DFT results

Within r2SCAN with HSE06 band edges, ZrOs₂ on 6H-SiC(000-1) (remark: this method failed its lab check) is found to have an electron barrier of 1.62 eV and a hole barrier of 1.29 eV.